First-principles data

At the CCSD(T)//ωB97X-D3(BJ) level, the reaction BH2(PH3)(g) + e⁻ → BH2⁻(g) + PH3(g) (remark: not checked against measurements; a ground state's spin is unsure) shows a thermodynamic energy threshold E_thr at 0 K of 1.20 eV.
According to r2SCAN-D4//ωB97X-D3(BJ), the gas-phase dissociative ionization e⁻ + GaH(PH3) → Ga(PH3)⁺ + H + 2 e⁻ (remark: not checked against measurements) has a thermodynamic energy threshold E_thr at 0 K of 8.26 eV.
At the ωB97M-V//ωB97X-D3(BJ) level, the gas-phase ion-pair formation e⁻ + NHBr2 → NHBr⁺ + Br⁻ + e⁻ (remark: not checked against measurements; a ground state's spin is unsure) shows a thermodynamic energy threshold E_thr at 0 K of 8.51 eV.
According to CCSD(T)//ωB97X-D3(BJ), the VOCl⁺ + Cl + 2e⁻ channel in electron ionization of gaseous VOCl2 (remark: not checked against measurements; some of this molecule's thresholds have a large triples correction) has a thermodynamic energy threshold E_thr at 0 K of 12.91 eV.
At the ωB97M-V//ωB97X-D3(BJ) level, the gas-phase dissociative ionization e⁻ + Hdmpd → (CH3)2CCHCCH2⁺ + CH3 + 2 e⁻ (parent molecule: 2,4-dimethyl-1,3-pentadiene) shows a thermodynamic energy threshold E_thr at 0 K of 10.18 eV.
According to ωB97M-V//ωB97X-D3(BJ), the formation of the Pd(OH)⁺/OH⁻ ion pair in electron collisions with free Pd(OH)2 molecules (remark: not checked against measurements) has a thermodynamic energy threshold E_thr at 0 K of 9.57 eV.
At the PBE0-D3(BJ)//ωB97X-D3(BJ) level, the gas-phase electron-impact dissociative ionization Zn(OH) + e⁻ → Zn⁺ + OH + 2e⁻ (remark: not checked against measurements) shows a thermodynamic energy threshold E_thr at 0 K of 11.07 eV.
According to CCSD(T)//ωB97X-D3(BJ), the OsBr⁺ + Br + 2e⁻ channel in electron ionization of gaseous OsBr2 (remark: not checked against measurements; includes a large, rough spin-orbit shift) has a thermodynamic energy threshold E_thr at 0 K of 11.98 eV.
At the CCSD(T)//ωB97X-D3(BJ) level, the gas-phase ion-pair formation e⁻ + (SiH2O)3 → H5O3Si3⁺ (SMILES O1[SiH]O[SiH2]O[SiH2]1) + H⁻ + e⁻ (parent molecule: cyclotrisiloxane) (remark: not checked against measurements) shows a thermodynamic energy threshold E_thr at 0 K of 10.04 eV.
According to PBE0-D3(BJ)//ωB97X-D3(BJ), the PtO + Br⁻ channel of DEA to gaseous PtOBr (remark: not checked against measurements; a ground state's spin is unsure) has a thermodynamic energy threshold E_thr at 0 K of -0.37 eV.
According to PBE0-D3(BJ)//ωB97X-D3(BJ), the HfH + Cl⁻ channel of DEA to gaseous HfHCl (remark: not checked against measurements) has a thermodynamic energy threshold E_thr at 0 K of 1.73 eV.
At the CCSD(T)//ωB97X-D3(BJ) level, the gas-phase ion-pair formation e⁻ + SiHMeCl → SiHCl⁻ + CH3⁺ + e⁻ (remark: not checked against measurements) shows a thermodynamic energy threshold E_thr at 0 K of 11.09 eV.
According to r2SCAN-D4//ωB97X-D3(BJ), the Fe(CO)2 + I⁺ + 2e⁻ channel in the electron ionization of gas-phase FeI(CO)2 (remark: not checked against measurements; the double hybrid and the other functionals disagree; includes a large, rough spin-orbit shift) has a thermodynamic energy threshold E_thr at 0 K of 13.57 eV.
At the r2SCAN-D4//ωB97X-D3(BJ) level, the RuFCl + F⁺ + 2e⁻ channel in the electron ionization of gas-phase RuF2Cl (remark: not checked against measurements) shows a thermodynamic energy threshold E_thr at 0 K of 21.22 eV.
According to r2SCAN-D4//ωB97X-D3(BJ), the TaCl4(NH3)⁺ + Cl + 2e⁻ channel in electron ionization of gaseous TaCl5(NH3) (remark: not checked against measurements) has a thermodynamic energy threshold E_thr at 0 K of 10.44 eV.
At the r2SCAN-D4//ωB97X-D3(BJ) level, the HSCH⁺ + H + 2e⁻ channel in electron ionization of gaseous CH2SH (parent molecule: sulfanylmethyl radical) (remark: not checked against measurements) shows a thermodynamic energy threshold E_thr at 0 K of 12.38 eV.
According to ωB97M-V//ωB97X-D3(BJ), the CoCl2 + Cl⁻ channel of DEA to gaseous CoCl3 (remark: not checked against measurements) has a thermodynamic energy threshold E_thr at 0 K of -1.98 eV.
At the r2SCAN-D4//ωB97X-D3(BJ) level, I atom elimination from SnI3 upon gas-phase electron capture to leave the SnI2⁻ anion (remark: not checked against measurements) shows a thermodynamic energy threshold E_thr at 0 K of -0.77 eV.
At the ωB97M-V//ωB97X-D3(BJ) level, the gas-phase ion-pair formation e⁻ + AlH(NEt2) → Al(NEt2)⁺ + H⁻ + e⁻ (remark: not checked against measurements) shows a thermodynamic energy threshold E_thr at 0 K of 8.53 eV.
According to r2SCAN-D4//ωB97X-D3(BJ), the ZrHCl⁺ + Cl + 2e⁻ channel in electron ionization of gaseous ZrHCl2 (remark: not checked against measurements) has a thermodynamic energy threshold E_thr at 0 K of 12.42 eV.
At the B2GP-PLYP-D3(BJ)//ωB97X-D3(BJ) level, the reaction Be(OH)2(g) + e⁻ → Be(OH)⁺(g) + OH(g) + 2e⁻ (remark: not checked against measurements) shows a thermodynamic energy threshold E_thr at 0 K of 14.08 eV.
At the ωB97M-V//ωB97X-D3(BJ) level, the electron-induced cleavage of a free Ge(SH)4 molecule into neutral Ge(SH)3, the SH⁺ fragment ion and 2 outgoing electrons (remark: not checked against measurements) shows a thermodynamic energy threshold E_thr at 0 K of 13.45 eV.
At the r2SCAN-D4//ωB97X-D3(BJ) level, the TiOF⁺ + F + 2e⁻ channel in electron ionization of gaseous TiOF2 (remark: not checked against measurements) shows a thermodynamic energy threshold E_thr at 0 K of 14.18 eV.
At the ωB97M-V//ωB97X-D3(BJ) level, the gas-phase dissociative electron attachment e⁻ + NHMe → CH3⁻ + NH (parent molecule: methylaminyl radical) (remark: not checked against measurements) shows a thermodynamic energy threshold E_thr at 0 K of 3.30 eV.
According to CCSD(T)//ωB97X-D3(BJ), the gas-phase ion-pair formation e⁻ + Ir(PMe3) → Ir⁻ + PMe3⁺ + e⁻ (remark: not checked against measurements) has a thermodynamic energy threshold E_thr at 0 K of 9.03 eV.
At the CCSD(T)//ωB97X-D3(BJ) level, the formation of the GaCl⁺/NH2⁻ ion pair in electron collisions with free GaCl(NH2) molecules (remark: not checked against measurements) shows a thermodynamic energy threshold E_thr at 0 K of 10.58 eV.
According to PBE0-D3(BJ)//ωB97X-D3(BJ), the gas-phase dissociative ionization e⁻ + GeMe3(Me-amd) → GeMe2(Me-amd)⁺ + CH3 + 2 e⁻ (Me-amd: N,N'-dimethylacetamidinato) (remark: not checked against measurements) has a thermodynamic energy threshold E_thr at 0 K of 7.56 eV.
At the ωB97M-V//ωB97X-D3(BJ) level, the gas-phase ion-pair formation e⁻ + Zr(NH2)(NMe2)2 → Zr(NMe2)2⁺ + NH2⁻ + e⁻ (remark: not checked against measurements) shows a thermodynamic energy threshold E_thr at 0 K of 9.25 eV.
At the r2SCAN-D4//ωB97X-D3(BJ) level, the gas-phase ion-pair formation e⁻ + SiCl3(StBu) → SiCl2(StBu)⁺ + Cl⁻ + e⁻ (remark: not checked against measurements) shows a thermodynamic energy threshold E_thr at 0 K of 7.80 eV.
At the CCSD(T)//ωB97X-D3(BJ) level, the gas-phase dissociative electron attachment e⁻ + GaMe2(vinyl) → GaMe(vinyl) + CH3⁻ (remark: not checked against measurements) shows a thermodynamic energy threshold E_thr at 0 K of 3.25 eV.
According to CCSD(T)//ωB97X-D3(BJ), the gas-phase dissociative electron attachment e⁻ + StBu → tBu⁻ + S (parent molecule: tert-butanethiyl radical) (remark: not checked against measurements) has a thermodynamic energy threshold E_thr at 0 K of 2.95 eV.
According to ωB97M-V//ωB97X-D3(BJ), the SF4 + Br⁺ + 2e⁻ channel in the electron ionization of gas-phase SF4Br (remark: not checked against measurements; a species has a lower, rearranged form; the neutral has a lower form) has a thermodynamic energy threshold E_thr at 0 K of 10.83 eV.